Calculated properties

Within DFT-PBEsol, rhombohedral ScIn2AlN4 (space group R3m, No. 160) is found to have a formation enthalpy of -0.71 eV/atom.